Compound  Symmetry  Case  Functional  Remark  Highest zone-center phonon [cm-1]
Ba₂Sn₃O₈  C2/m, no. 12  -1.5% equibiaxial strain in (001)  HSE06  without LO-TO splitting  632
Cd₄SnS₅  I4/mmm, no. 139  external pressure of 2 GPa  r²SCAN  without LO-TO splitting  278